Computed values

formula & system & functional & remark & E$_{seg}$,min (from a bulk Ru substitutional site, negative if bound) [eV] \\
\hline
V solute at the (11$\bar{2}$2)[1$\bar{1}$00] symmetrical tilt grain boundary in hcp Ru & one solute atom per 0.95 nm² & RPBE & the same calculation in r2SCAN missed its lab check & -0.09 \\